* water-induced splitting of the SiF<sub>3</sub>-OB(OH)<sub>2</sub> cluster (borosilicate glass model) at its Si-O linkage in aqueous medium, 3 further explicit waters, in pure water, associative path: ωB97M-V/SMD//B3LYP-D4 (remark: this method missed its lab check) electronic energy change on forming the reactant complex from the isolated reactants -34.4 kJ mol⁻¹, electronic energy of the first saddle point (Si–O bond formation) measured from the separated reactants -16.5 kJ mol⁻¹, electronic energy of adduct IM1 with respect to the separated reactants -50.0 kJ mol⁻¹, electronic energy of the hydrogen-transfer transition state (TS2) referenced to the infinitely separated reactants -39.4 kJ mol⁻¹, electronic energy of the second reaction intermediate (adduct) measured from the reactants at infinite separation -58.3 kJ mol⁻¹, relative electronic energy of TS3 (H transfer, separated reactants set to zero) -29.1 kJ mol⁻¹